SiP (No. 12), ultrathin sheet, 2 layers | rVV10 | mean NN distance: 2.291 Å | geometric thickness (center to center of the outermost atoms): 11.51 Å | average layer spacing d_avg: 6.800 Å
GaCCl (No. 164), ultrathin sheet, 2 layers | rev-vdW-DF2 | mean NN distance: 2.015 Å | geometric thickness (center to center of the outermost atoms): 16.47 Å | average layer spacing d_avg: 9.779 Å
GeSe2 (No. 43), (100) surface plane, 6.9 Å film | DFT (PBE) | mean NN distance: 2.353 Å | distance between the top and bottom atomic planes of the slab: 6.168 Å | shortest interatomic contact: 2.289 Å
ordered Hf0.5Zr0.5C (No. 166), (11-20) surface plane, 5.0 Å film | DFT (PBE) | mean NN distance: 2.273 Å | distance between the top and bottom atomic planes of the slab: 3.197 Å | shortest interatomic contact: 2.241 Å
Al3GaN3P (No. 156), (11-20) surface plane, 4.9 Å film | DFT (PBE) | mean NN distance: 1.914 Å | distance between the top and bottom atomic planes of the slab: 4.479 Å | shortest interatomic contact: 1.802 Å
Ba2Te3 (I41md), (110) surface, 4.7 Å film | DFT (PBE) | mean NN distance: 3.108 Å | distance between the top and bottom atomic planes of the slab: 2.760 Å | shortest interatomic contact: 2.797 Å
NbMnP (niobium manganese phosphide) (No. 62), (010) surface plane, 7.2 Å film | DFT (PBE) | mean NN distance: 2.394 Å | distance between the top and bottom atomic planes of the slab: 5.586 Å | shortest interatomic contact: 2.275 Å
ordered Zr0.25Ti0.75N (No. 12), (010) surface plane, 7.7 Å film | DFT (PBE) | mean NN distance: 2.036 Å | distance between the top and bottom atomic planes of the slab: 6.138 Å | shortest interatomic contact: 1.949 Å
FePd (R-3m), (10-10) surface, 5.5 Å film | DFT (PBE) | mean NN distance: 2.535 Å | distance between the top and bottom atomic planes of the slab: 4.743 Å | shortest interatomic contact: 2.467 Å
ZrS2 (zirconium sulfide) (No. 186), ultrathin sheet, 1 layer | PBE+D3(BJ) | mean NN distance: 2.562 Å | geometric thickness (center to center of the outermost atoms): 2.920 Å | lattice parameter along the a axis: 3.647 Å
YAl2N3 (yttrium aluminum nitride) (No. 36), (110) surface plane, 15.0 Å film | DFT (PBEsol) | mean NN distance: 1.932 Å | distance between the top and bottom atomic planes of the slab: 13.54 Å | shortest interatomic contact: 1.819 Å
ZnSnO3 (zinc tin oxide) (No. 12), (001) surface plane, 22.9 Å film | DFT (PBE) | mean NN distance: 1.993 Å | distance between the top and bottom atomic planes of the slab: 22.07 Å | shortest interatomic contact: 1.890 Å
KNO3-III, (11-20) surface plane, 8.3 Å film | DFT (r2SCAN) | mean NN distance: 1.556 Å | distance between the top and bottom atomic planes of the slab: 7.035 Å | shortest interatomic contact: 1.257 Å
bcc Fe (No. 229), (110) surface plane, 11.9 Å film | DFT (PBEsol) | mean NN distance: 2.416 Å | distance between the top and bottom atomic planes of the slab: 9.873 Å | shortest interatomic contact: 2.411 Å
intermetallic CoFe (No. 65), (010) surface plane, 6.0 Å film | DFT (PBEsol) | mean NN distance: 2.380 Å | distance between the top and bottom atomic planes of the slab: 4.016 Å | shortest interatomic contact: 2.348 Å
InGaN2 (P3m1), (11-20) surface, 6.7 Å film | DFT (PBEsol) | mean NN distance: 1.940 Å | distance between the top and bottom atomic planes of the slab: 5.349 Å | shortest interatomic contact: 1.847 Å
Hg3Se2Te (Imm2), (010) surface, 6.8 Å film | DFT (PBE) | mean NN distance: 2.690 Å | distance between the top and bottom atomic planes of the slab: 4.838 Å | shortest interatomic contact: 2.651 Å
PdCrSb2 (palladium chromium antimonide) (No. 164), (10-10) surface plane, 14.1 Å film | DFT (PBEsol) | mean NN distance: 2.697 Å | distance between the top and bottom atomic planes of the slab: 12.79 Å | shortest interatomic contact: 2.657 Å
YTaO4 (yttrium tantalum oxide) (No. 4), (001) surface plane, 15.9 Å film | DFT (PBEsol) | mean NN distance: 2.026 Å | distance between the top and bottom atomic planes of the slab: 14.91 Å | shortest interatomic contact: 1.958 Å
ZrVS4 (zirconium vanadium sulfide), ultrathin sheet | DFT (PBE) | mean NN distance: 2.421 Å | geometric thickness (center to center of the outermost atoms): 2.942 Å | lattice parameter along the a axis: 6.007 Å | unit-cell edge length b: 6.982 Å | average bond length from Zr to its 6 closest atoms: 2.546 Å
Ti4C3N (No. 166), (11-20) surface plane, 4.5 Å film | DFT (PBEsol) | mean NN distance: 2.086 Å | distance between the top and bottom atomic planes of the slab: 3.082 Å | shortest interatomic contact: 2.034 Å
CaHfSi2 (calcium hafnium silicide) (No. 38), (010) surface plane, 10.0 Å film | DFT-LDA | mean NN distance: 2.590 Å | distance between the top and bottom atomic planes of the slab: 8.697 Å | shortest interatomic contact: 2.369 Å
intermetallic CoCu (No. 187), (11-20) surface plane, 7.4 Å film | DFT (PBEsol) | mean NN distance: 2.358 Å | distance between the top and bottom atomic planes of the slab: 6.121 Å | shortest interatomic contact: 2.291 Å
ThOs2Si2 (thorium osmium silicide) (No. 139), (100) surface plane, 8.4 Å film | DFT (r2SCAN) | mean NN distance: 2.506 Å | distance between the top and bottom atomic planes of the slab: 6.569 Å | shortest interatomic contact: 2.346 Å
ZnK4PAs (No. 160), (11-20) surface plane, 5.6 Å film | DFT (PBEsol) | mean NN distance: 2.742 Å | distance between the top and bottom atomic planes of the slab: 3.528 Å | shortest interatomic contact: 2.189 Å
HfZrSi4 (Amm2), (010) surface, 7.4 Å film | DFT (PBE) | mean NN distance: 2.514 Å | distance between the top and bottom atomic planes of the slab: 6.147 Å | shortest interatomic contact: 2.334 Å
Li3Al2GaO6 (C2/m), (010) surface, 12.8 Å film | DFT (r2SCAN) | mean NN distance: 1.908 Å | distance between the top and bottom atomic planes of the slab: 11.43 Å | shortest interatomic contact: 1.757 Å
NbCo6Ge6 (P6/mmm), (10-11) surface, 3.7 Å film | DFT (PBEsol) | mean NN distance: 2.303 Å | distance between the top and bottom atomic planes of the slab: 3.764 Å | shortest interatomic contact: 2.219 Å
CaF2-type CoSi2, (111) surface plane, 15.5 Å film | DFT (PBE) | mean NN distance: 2.308 Å | distance between the top and bottom atomic planes of the slab: 13.73 Å | shortest interatomic contact: 2.288 Å
Cd3S2Se (No. 156), (11-20) surface plane, 8.5 Å film | DFT (PBE) | mean NN distance: 2.525 Å | distance between the top and bottom atomic planes of the slab: 7.051 Å | shortest interatomic contact: 2.484 Å
ordered Mg0.2Cd0.6Hg0.2Te (No. 44), (100) surface plane, 9.4 Å film | DFT (PBE) | mean NN distance: 2.803 Å | distance between the top and bottom atomic planes of the slab: 7.549 Å | shortest interatomic contact: 2.766 Å
Ga3Al2Sb5 (Imm2), (100) surface, 4.3 Å film | DFT (r2SCAN) | mean NN distance: 2.609 Å | distance between the top and bottom atomic planes of the slab: 2.744 Å | shortest interatomic contact: 2.602 Å